Calculated properties

In-doped Σ7 (321)[-111] symmetric tilt grain boundary in fcc Cu, solute on the Cu site 1.1 Å away from the interface plane, boundary area of 0.96 nm² per solute atom / r²SCAN (remark: this method missed its lab check) / impurity segregation energy with respect to the substitutional position in bulk Cu (negative = attractive): -0.45 eV